Simulation summary

Task: estimate the r2SCAN result for Sc$_{6}$Ru$_{3}$Ir$_{2}$ (Immm).
Answer: transverse speed of sound in a polycrystal 2.441 km/s and elastic Debye temperature 313.0 K

Task: estimate the MACE-MPA-0+D3(BJ) (machine-learned potential) result for Y$_{2}$Cu$_{2}$O$_{2}$SeS (Imma).
Answer: transverse speed of sound in a polycrystal 2.369 km/s and elastic Debye temperature 316.9 K

Q: What does PBEsol give for ordered IrRhZnAl$_{0.75}$In$_{0.25}$ (P-42m)?
A: The transverse speed of sound in a polycrystal is 2.909 km/s and the elastic Debye temperature is 404.3 K.

Q: What does PET-OMat-S (machine-learned potential) give for Sc$_{3}$MnNi$_{6}$Cu$_{6}$ (R3)?
A: The transverse speed of sound in a polycrystal is 1.894 km/s and the elastic Debye temperature is 269.3 K.

Q: What does PET-OMAD-S (machine-learned potential) give for ordered CdSn$_{0.5}$Ge$_{0.5}$P$_{0.5}$Sb$_{1.5}$ (P1)?
A: The transverse speed of sound in a polycrystal is 1.896 km/s and the elastic Debye temperature is 203.3 K.

Task: estimate the r2SCAN result for Hf7ZrSi2C4 (Cm).
Answer: transverse speed of sound in a polycrystal 3.214 km/s and elastic Debye temperature 425.5 K

Task: estimate the PET-MAD-S 1.6 (machine-learned potential) result for ordered Cs$_{0.5}$K$_{2.5}$H$_{2}$F (C2/m).
Answer: transverse speed of sound in a polycrystal 2.318 km/s and elastic Debye temperature 271.5 K

Task: estimate the PBEsol result for Mg$_{2}$Hg$_{4}$S$_{2}$TeSe$_{3}$ (P1).
Answer: transverse speed of sound in a polycrystal 1.505 km/s and elastic Debye temperature 167.1 K

Task: estimate the PET-OMat-S (machine-learned potential) result for Hf$_{6}$Fe$_{2}$CoN$_{6}$ (Fmmm).
Answer: transverse speed of sound in a polycrystal 3.322 km/s and elastic Debye temperature 483.8 K

Q: What does PET-MAD-S 1.6 (machine-learned potential) give for ordered Cu$_{3}$VS$_{2}$Te$_{1.5}$Se$_{0.5}$ (Cm)?
A: The transverse speed of sound in a polycrystal is 2.130 km/s and the elastic Debye temperature is 251.6 K.

Q: What does SevenNet-0 (machine-learned potential) give for Ag$_{4}$CuPd$_{5}$ (Amm2)?
A: The transverse speed of sound in a polycrystal is 1.688 km/s and the elastic Debye temperature is 225.1 K.

Task: estimate the r2SCAN result for Ba6As4BiSb (P31m).
Answer: transverse speed of sound in a polycrystal 1.736 km/s and elastic Debye temperature 169.8 K

Q: What does PBEsol give for Y$_{4}$N$_{2}$S$_{2}$Se (C2/m)?
A: The transverse speed of sound in a polycrystal is 3.119 km/s and the elastic Debye temperature is 373.5 K.

Q: What does PET-MAD-S 1.6 (machine-learned potential) give for Li$_{3}$Lu$_{3}$SeS$_{5}$ (Cm)?
A: The transverse speed of sound in a polycrystal is 2.513 km/s and the elastic Debye temperature is 306.5 K.

Task: estimate the PET-MAD-S 1.6 (machine-learned potential) result for Ca7PbO4Po4 (I-42m).
Answer: transverse speed of sound in a polycrystal 1.668 km/s and elastic Debye temperature 192.8 K

Task: estimate the MACE-MPA-0 (machine-learned potential) result for ordered ZnAl$_{0.75}$In$_{0.25}$NO (P1).
Answer: transverse speed of sound in a polycrystal 3.667 km/s and elastic Debye temperature 532.2 K

Task: estimate the PBEsol result for FeRh$_{5}$Ga$_{4}$ (P4/mmm).
Answer: transverse speed of sound in a polycrystal 2.716 km/s and elastic Debye temperature 382.9 K

Q: What does PBEsol give for InGaBSb3 (Imm2)?
A: The transverse speed of sound in a polycrystal is 2.206 km/s and the elastic Debye temperature is 246.0 K.

Task: estimate the PBEsol result for K$_{2}$YScTe$_{8}$ (P422).
Answer: transverse speed of sound in a polycrystal 1.812 km/s and elastic Debye temperature 188.7 K

Task: estimate the PET-MAD-S 1.6 (machine-learned potential) result for MgY$_{2}$Zn$_{3}$Cd (Cm).
Answer: transverse speed of sound in a polycrystal 2.260 km/s and elastic Debye temperature 272.5 K

Task: estimate the SevenNet-0 (machine-learned potential) result for ordered MgMo$_{0.5}$W$_{0.5}$N$_{2}$ (C2/m).
Answer: transverse speed of sound in a polycrystal 3.037 km/s and elastic Debye temperature 475.1 K

Task: estimate the PET-OMat-S (machine-learned potential) result for Ba$_{2}$FeCu$_{3}$Ga$_{10}$ (Cm).
Answer: transverse speed of sound in a polycrystal 2.326 km/s and elastic Debye temperature 286.6 K

Task: estimate the r2SCAN result for Ba5Sr3Ca2Zn2 (Imm2).
Answer: transverse speed of sound in a polycrystal 1.546 km/s and elastic Debye temperature 140.3 K

Task: estimate the PET-OMat-S (machine-learned potential) result for Rh$_{3}$CoRu$_{3}$Ti (Pmm2).
Answer: transverse speed of sound in a polycrystal 3.183 km/s and elastic Debye temperature 441.9 K